rev-vdW-DF2 gives the reaction Al(N(CH3)2)F* → Al(N(CH3)2)* + F* on Al-terminated Ni2Al3(10-11) (remark: this method puts whole depositions too far uphill) a reaction energy (each species adsorbed separately) of 0.09 eV.

transition-state theory on r2SCAN+rVV10 with RPBE's prefactor predicts that a single Ni adatom at a close-packed step of fcc Co(100) (remark: this method missed its lab check on barriers) has a rate per path of hopping on the terrace (25 °C) of 380 s⁻¹, a rate per path of hopping on the terrace (100 °C) of 37000 s⁻¹, a rate per path of hopping on the terrace (250 °C) of 7e+06 s⁻¹ and a rate per path of hopping on the terrace (400 °C) of 1.3e+08 s⁻¹.

r2SCAN+rVV10 gives the etch step (*N)2(*NH)Ge(NH2) + HCl(g) → (*N)2(*NH)GeCl + NH3(g) (HCl replacing NH2; Ge in place of the reacting Si atom) on β-Si3N4(0001) with 6.0 NH2 and 6.0 NH per nm² (1.50 nm² cell) (remark: this method missed its lab check on barriers; a higher saddle may lie on the way; the saddle covers only a later part of the step) a transition-state energy (relative to the separated reactants) of 0.17 eV.

r2SCAN on HSE06 geometries predicts that P at the Si position neighboring P at the Si position in ZrSiO4 [I4_1/amd] (charge +1, spin 1/2, about Cs symmetry, nucleus: O with 1 Si at 1.61 Å and 2 Zr at 2.18 to 2.21 Å, 2.18 Å from the atom with the most spin) (remark: this charge is never the stable one) has a net spin on the atom (in its Voronoi cell) of 0.032 electrons.

RPBE//rev-vdW-DF2 predicts that the surface reaction Ta(CH3)3(NH2)Cl2(a) → Ta(CH3)3(NH)Cl2(a) + H(a) on the N termination of ε-TaN(10-11) (remark: a bond is so stretched that an adsorbate may be little more than its pieces; a pose with a barely broken bond is lower) has an activation barrier from the adsorbed reactant of 2.12 eV.

rev-vdW-DF2 predicts that the reaction Al(dmap)I* → Al(dmap)* + I* on Al/Cu-terminated θ-CuAl2(101) (dmap: 1-dimethylamino-2-propoxide) (remark: this method puts whole depositions too far uphill) has a reaction energy (each species adsorbed separately) of -0.02 eV.

r²SCAN gives an O atom (bonded to 1 In and 2 Zn; 3.07 Å from the defect) at an O vacancy holding one H (charge -1; as H on metal; the missing O was bonded to 1 In and 2 Zn; nearest metals Zn at 1.7 Å, In at 1.9 Å, Zn at 2.0 Å, Zn at 3.1 Å and Zn at 3.4 Å) in amorphous In-Zn oxide (In:Zn = 1:1) (remark: such values missed their lab check; a learned potential made the glass; it may ionize in a larger cell; metals trap two of the electrons, and in HSE06 such forms are almost never as stable as charge +1) a quadrupole coupling C_Q of ¹⁷O of 4.82 MHz and a field-gradient asymmetry η of 0.52.

PBEsol ΔSCF on r2SCAN geometries predicts that a F interstitial defect neighboring substitutional Bi in diamond-cubic Ge [Fd-3m] (at the measured lattice, charge 0, atom: F with 4 Ge at 1.94 to 2.51 Å, part of the defect) (remark: such values missed their lab check, which had only other elements; one k-point can split like atoms by about 0.3 eV) has a core-level F 1s binding-energy shift (relative to interstitial F at charge -1) of 1.25 eV.

r2SCAN+rVV10 gives a surface Zr atom (bonded to 6 O, and to O and C of the adsorbate; 1.3 Å below the adsorbate-free surface's top heavy atom) beside intact adsorbed CO2 on hydroxylated m-ZrO2(-111) at a bridging OH coverage of 4.5 nm⁻² (at a coverage of 0.75/nm²) (remark: a bond of the surface opens) a shortest bond length Zr-O of 2.05 Å, a longest bond length Zr-O of 2.30 Å, a bond length Zr-O (to the adsorbate) of 2.28 Å and a bond length Zr-C (to the adsorbate) of 2.66 Å.

PBEsol on HSE06 geometries gives an In vacancy neighboring O at the P position in zinc-blende InP (-1 charge state, S = 1/2, symmetry close to Cs) a net spin on all the In atoms of 0.06 electrons, a net spin on all the O atoms of 0.00 electrons and a net spin on all the P atoms of 0.93 electrons.

HSE06 + one-dimensional multiphonon theory predicts that a H interstitial defect neighboring C at the O position in β-Ga2O3 [C2/m] (O site surrounded by 3 Ga atoms averaging 1.91 Å away, m_tot(q = 0) = 1 μB, m_tot(q = -1) = 0 μB) (remark: one charge is never the lowest (negative U); the host also self-traps holes; from an extrapolated curve; other routes probably dominate; such values missed their lab check badly, and real capture can be far faster) has a direct multiphonon capture cross-section at 300 K (hole capture at charge -1) of 5.9e-19 cm², a direct multiphonon capture cross-section at 150 K (hole capture at charge -1) of 2.3e-19 cm², a direct multiphonon capture cross-section at 450 K (hole capture at charge -1) of 2.3e-18 cm², a direct multiphonon capture coefficient at 300 K (hole capture at charge -1) of 3.6e-12 cm³/s and an activation energy of the capture cross-section near 300 K (hole capture at charge -1) of 0.07 eV.

r²SCAN predicts that an O atom (bonded to 2 Ga and 2 Zn; 2.71 Å from the defect) at interstitial H (charge -1; as H on metal; nearest metals Zn at 1.7 Å, Ga at 2.0 Å, Zn at 2.0 Å, Ga at 3.1 Å and Zn at 3.2 Å) in amorphous indium gallium zinc oxide with an atomic ratio of In:Ga:Zn = 2:1:2 (remark: not checked against measurements; a learned potential made the glass; usually not the lowest form at this charge; without the cell's charged background, about 0.2 eV higher per unit of positive charge; with the core hole its sign may differ) has an initial-state O 1s binding-energy shift (relative to its element's mean in the defect-free film) of 0.41 eV and an initial-state O 1s binding-energy shift (relative to the same atom without the defect) of -0.06 eV.

HSE predicts that defect complex of an oxygen vacancy and an added hydrogen atom near the a-Hf0.5Zr0.5O2/a-SiO2 heterointerface (0.3 angstroms inside the Hf0.5Zr0.5O2 (amorphous) from interface 1) (remark: one site in one model; shallow levels aren't counted; the passivant doesn't stay bonded at the defect; includes a wider rearrangement of the stack; its depth differs with its charge) has a stable charge with the Fermi level at the VBM of amorphous Hf0.5Zr0.5O2 of 3 e and a stable charge with the Fermi level at the CBM of amorphous Hf0.5Zr0.5O2 of -1 e.

LAK on r2SCAN geometries predicts that a Ga atom (bonded to 4 O; 3.26 Å from the defect) at an O vacancy with one H 4.3 Å away (charge +1; as H on metal; the missing O was bonded to 2 In and 1 Ga; the metals nearest to the vacant site are Ga at 1.9 Å, In at 2.4 Å, In at 2.9 Å, Zn at 3.3 Å and Zn at 4.0 Å) in low-density a-InGaZnO4 model with ρ = 4.75 g·cm⁻³ (remark: such values missed their lab check; a learned potential made the glass) has a quadrupole coupling C_Q of ⁷¹Ga of -19.4 MHz.

rev-vdW-DF2 predicts that an ordered monolayer of the phosphonic acid C6H6F9O3P (R-PO(OH)2 → RPO3H* + ½ H2, R = 1H,1H,2H,2H-perfluorohexyl) on pristine (111) facet of Al (molecules packed at 2.42 per nm², 1 to a cell) (remark: not checked against measurements; a thicker slab binds a little more weakly) has a reaction energy per molecule (from the uncoated surface and the gas, negative if favourable) of -2.81 eV and a reaction energy per area (from the uncoated surface and the gas, negative if favourable) of -6.8 eV/nm².

LDA predicts that wurtzite Al0.75Sc0.25N with Be on 2.08% of the cation sites and O on 2.08% of the anion sites (stress-free, one quasi-random Al35Sc12BeN47O cell, uniform polarization reversal through the layered hexagonal structure) (remark: the same calculation in r2SCAN+rVV10 missed its lab check; real films switch at far lower fields) has an intrinsic coercive field from the path's steepest slope (forward) of 13.1 MV/cm and an intrinsic coercive field from the path's steepest slope (backward) of 12.6 MV/cm.

r2SCAN molecular dynamics gives one impact of a neutral 25 eV F atom on fluorinated monoclinic HfO2(-111), with 18.3 F per nm² (incident along the normal, aimed at a point 0.1 Å from the highest Hf atom, on a line that passes 0.54 Å from F 1.8 Å above the top and 0.10 Å from Hf at the top, slab at 0 K) (remark: not checked against measurements; one trajectory, not a mean) a kinetic energy of the F ejected from the front of 5.57 eV and an exit angle of the F ejected from the front (from the normal) of 35 degrees.

harmonic transition-state theory on RPBE//rev-vdW-DF2 predicts that the reaction AlH(EtCp)* → Al(EtCp)* + H* on Al/Ru-terminated RuAl(110) (remark: no saddle, as the path falls straight to the products) has a log10 of the backward rate constant in s⁻¹ (300 °C, per site at unit coverages) of 6.0.

ωB97M-V//ωB97X-D3(BJ) predicts that the gas-phase dissociation GaCl2(NiPr2) → GaCl2 + NiPr2 (remark: not checked against measurements) has a bond dissociation energy at 0 K of 3.14 eV.

HSE gives a Li interstitial defect neighboring substitutional Pt in Si-I (total magnetic moment 1 μB for q = 0 and 2 μB for q = -1) (remark: the spin is unsure; such energies were too low in their lab check) a vertical emission energy if radiative (electron capture at charge 0) of 0.12 eV, a vertical photoionization energy (electron release from charge -1) of 0.34 eV, a vertical emission energy if radiative (hole capture at charge -1) of 0.80 eV and a vertical photoionization energy (hole release from charge 0) of 1.02 eV.

r²SCAN gives a Ga atom (bonded to 4 O at 1.82 to 1.88 Å) (the higher in coupling of 2 such) in amorphous indium gallium zinc oxide with an atomic ratio of In:Ga:Zn = 1:4:1 (quenched structure 7, no defects) (remark: such values missed their lab check; a learned potential made the glass) a quadrupole coupling C_Q of ⁷¹Ga of 17.5 MHz and a field-gradient asymmetry η of 0.27.

ωB97M-V//ωB97X-D3(BJ) predicts that the gas-phase dissociative ionization e⁻ + ZnMe(SMe) → ZnMe + SMe⁺ (rearranged) + 2 e⁻ (remark: not checked against measurements) has a thermochemical threshold energy at 0 K of 11.25 eV.

r2SCAN molecular dynamics gives the recoil ejection of OH from the surface of hydroxylated anatase TiO2(001), with 4.7 terminal OH per nm² (single trajectory, recoil energy 5.724 eV, whole OH group kicked along the outward surface normal, 1 O–Ti bond to the surface, group's O atom 0.75 Å below the topmost atom, 1.28 nm² cell, 0 K) a rise of the OH (at 6.93 fs) of 0.53 Å, a rise of the OH (at 15.15 fs) of 1.06 Å, a rise of the OH (at 24.15 fs) of 1.51 Å, a rise of the OH (at 37.65 fs) of 2.03 Å and a rise of the OH (at 54.15 fs) of 2.50 Å.

HSE06 ΔSCF on r2SCAN geometries predicts that an In atom (neighbours O at 1.99, 2.03, 2.07 and 2.22 Å; nearest metal Ga at 3.00 Å; 2.51 Å from the defect) at an O vacancy (charge +2; the missing O was bonded to 3 In; nearest metals In at 2.2 Å, In at 2.3 Å, In at 2.5 Å, In at 3.4 Å and In at 3.4 Å) in a-In-Ga-O (cation ratio In:Ga = 2:1) (remark: not checked against measurements; a learned potential made the glass; without the cell's charged background, about 0.2 eV higher per unit of positive charge) has a core-level In 3d binding-energy shift (relative to its element's mean in the defect-free film) of 0.82 eV.

r2SCAN with HSE06 band edges gives Ir at the Ga position in zinc-blende GaP (remark: spin-orbit coupling matters here, and is left out; less sure for a partly filled d or f shell; a charge may not be stable) a transition level above valence band (+2/+1) of 0.17 eV and a transition level below conduction band (+2/+1) of 2.09 eV.

r2SCAN+rVV10 gives monoclinic (P21/c) Hf0.5Zr0.5O2 with Er on 6.25% of the cation sites and compensating vacancies on 1.56% of the O sites (clamped to the polar phase's (001) plane at 0% biaxial strain, in its own lowest orientation, one quasi-random Hf15Zr15Er2O63 cell) a mean Bader charge of Er of 2.21 e and a mean Bader charge of Hf of 2.71 e.

rev-vdW-DF2 with HSE06 band edges predicts that Pd at the Mg position in Mg3CdTe4 [P-43m] (atomically ordered alloy, each species in equilibrium with its pure elemental phase) (remark: not checked against measurements) has a formation energy with Fermi level in mid gap of 2.92 eV and a most stable charge with Fermi level in mid gap of 0.00 e.

PBEsol on r2SCAN geometries predicts that Si on N's site at the coherent twin boundary through the cations on (111) in HfN [Fm-3m] (remark: not checked against measurements; the reference site may not be converged) has a segregation energy (on the site nearest the fault plane, negative if bound) of -0.399 eV.

optB88-vdW//rev-vdW-DF2 predicts that the reaction Al(N(CH3)2)(acac)* → Al(N(CH3)2)* + acac* on Al/Cu-terminated η2-CuAl(001) (axes b < c < a) (acac: acetylacetonate) (remark: the same calculation in rev-vdW-DF2 missed its lab check) has an activation barrier from the adsorbed reactant of 1.67 eV.

PBEsol ΔSCF on r2SCAN+rVV10 geometries gives an F atom (bonded to Si of the surface; F-surface Si 1.62 Å) of reacted XeF2 (split into Xe (with no bond to the surface) and 2 × F (on Si)) on clean, dimerized Si0.5Ge0.5(100) with p(2x2) dimer buckling (at a coverage of 0.82/nm²) (remark: its lab check passed, but had no case like this; one random arrangement of the alloy; other products may be lower) a core-level F 1s binding energy (from the vacuum level of the adsorbate-free surface, calibrated to one measured line) of 690.01 eV.

r2SCAN+rVV10 gives OH adsorbed on AlN(10-10) with one NH2 on each top Al and one H on each top N (molecularly adsorbed at 1.08 per nm²) a deformation energy of the surface of 1.53 eV, a deformation energy of the adsorbate of 0.01 eV, an interaction energy of the deformed adsorbate and surface of -2.55 eV, a nonlocal dispersion term of the adsorption energy of -0.11 eV, a zero-point energy change on adsorption of 0.10 eV and a highest harmonic wavenumber of the adsorbate of 3841 cm-1.

r²SCAN predicts that C diffusion along the Σ13 (31-40)[0001] symmetric tilt grain boundary in hcp Ru (remark: this method missed its lab check) has a migration barrier of the interstitial C (along [0001]) of 0.74 eV and a migration barrier of the interstitial C (along [5-720]) of 1.79 eV.